DFT results

r2SCAN predicts that Ca5Ga6O14 (Cm) has a shear modulus of 42 GPa and a Young's modulus of elasticity of 110 GPa.
r2SCAN gives Ca4AgZn3 (Pmm2) a shear modulus of 15 GPa and a Young's modulus of elasticity of 39 GPa.
r2SCAN+rVV10 gives EuZnIn12Se7S7 (P1) a shear modulus of 12 GPa and a Young's modulus of elasticity of 31 GPa.
r2SCAN gives orthorhombic AlLiSi2N4 (Pmn2_1) a shear modulus of 127 GPa and a Young's modulus of elasticity of 313 GPa.
r2SCAN predicts that rhombohedral LaCsO2 (R-3m) has a shear modulus of 34 GPa and a Young's modulus of elasticity of 87 GPa.
r2SCAN gives trigonal Cd5Mg7O12 (P-3m1) a shear modulus of 84 GPa and a Young's modulus of elasticity of 213 GPa.
r2SCAN+rVV10 gives hexagonal NaKF2 (P6_3/mmc) a shear modulus of 25 GPa and a Young's modulus of elasticity of 63 GPa.
r2SCAN+rVV10 gives monoclinic AcSiSe3 (P2_1/c) a shear modulus of 21 GPa and a Young's modulus of elasticity of 54 GPa.
r2SCAN gives hexagonal Hf3InN2 (P6_3/mmc) a shear modulus of 117 GPa and a Young's modulus of elasticity of 290 GPa.
r2SCAN+rVV10 gives CsPaAs2 (R-3m) a shear modulus of 23 GPa and a Young's modulus of elasticity of 60 GPa.
r2SCAN predicts that GdY17FeGa5O36 (Cm) has a shear modulus of 67 GPa and a Young's modulus of elasticity of 175 GPa.
r2SCAN predicts that cubic perovskite HgCsF3 (Pm-3m) has a shear modulus of 19 GPa and a Young's modulus of elasticity of 52 GPa.